{"formula": "Na2CdSe2", "sg": "Ibam", "xc": "r²SCAN+rVV10", "average volume per atom [Å³/atom]": 25.6}